We ran HSEsol on ZnCdMgTe₃ (space group R3m) and found that its calculated lowest direct bandgap is 1.932 eV, its reciprocal of the direction-averaged inverse hole effective mass is 0.303 m₀, its polycrystalline shear modulus in the Voigt-Reuss-Hill approximation is 16.17 GPa, its isotropic Young's modulus in the Voigt–Reuss–Hill (VRH) scheme is 43.21 GPa, its elastic constant C11 is 66.06 GPa and its elastic constant C12 is 33.48 GPa.

We ran r2SCAN meta-GGA on WPtGe (space group P4/nmm) (remark: doubtful) and found that its ħω_p,c is 2.499 eV.

When AuTi₃N (space group Pm3̄m) (biaxially strained by +3% in the (001) plane) is calculated with MS1, the net magnetization is 0.21 Bohr magnetons per atom.

When TlAgSe₂ (space group R3̄m) is calculated with HSE06 hybrid DFT, the formation energy is -0.14 eV/atom.

We ran DFT (PBEsol) on InSc₃O (space group Pm3̄m) and found that its incompressibility is 108 GPa.

When AuRhNb₆ (space group Pm3̄) is calculated with r2SCAN meta-GGA, the intrinsic resistivity at 300 K is 133.3 μΩ cm.

We ran r2SCAN meta-GGA on YLi5F8 (space group I-4m2) (on the lattice of LaLi5F8) (remark: doubtful: two programs disagree under PBEsol) and found that its calculated lowest direct bandgap is 8.242 eV.

When AlPS₂Te₂ (space group P1) is calculated with DFT (PBEsol) (remark: doubtful), the reciprocal of the direction-averaged inverse hole effective mass is 0.630 m₀.

When Mg6GeO8 (space group Fm-3m) (-4.5% biaxial strain in the (001) plane, other dimensions held) is calculated with HSE06 hybrid DFT, the calculated electronic band gap is 6.80 eV.

When In7NP3As3 (space group R3m) is calculated with DFT (PBEsol), the incompressibility is 65 GPa.

We ran r2SCAN+rVV10 on MnSeF (space group P3m1) (under +0.75% shear between [112̄0] and [11̄00]) and found that its wavenumber of the lowest-lying optical phonon at the Brillouin zone centre (negative if imaginary) is 149.4 1/cm.

We ran DFT-LDA on TiAu2Ga (space group Fm-3m) and found that its formation energy is -0.39 eV/atom.

When VTa₃C₂Si₂ (space group Pm) is calculated with HSE06 hybrid DFT, the formation energy is -0.53 eV/atom.

We ran DFT (PBEsol) on Ga₂Al₄P₃Bi₃ (space group P4̄m2) (using the Ga₂Al₄P₃Sb₃ cell parameters) and found that its calculated electronic band gap is 0.00 eV.

We ran SevenNet-0 (machine-learned potential) on Bi₂BaS₃O₃ (space group Cm) and found that its Debye temperature (elastic) is 193.8 K.

We ran HSE06 hybrid DFT on TiTa₄C₂N₃ (space group P3m1) and found that its density of states N(E) averaged over approximately EF ± 0.2 eV is 0.307 states/eV per atom, its spin polarization near the Fermi level is 29.08 % and its maximum local spin moment is 0.421 μ_B.